First-principles data

[ωB97X-D3(BJ)] gaseous benzotriazole: shortest N-N bond length = 1.278 Å, longest N-N bond length = 1.349 Å